Simulation summary

Crystal & Space group & System & Functional & Configurational energy relative to the ordered I$\bar{4}$2m structure containing 100% unlike pairs [meV per atom] \\
\hline
Na$_2$ZnSnSe$_4$ & I$\bar{4}$2m & ordered I$\bar{4}$2m structure with 33% unlike-atom pairs & hybrid DFT (HSE06) & 62.53 \\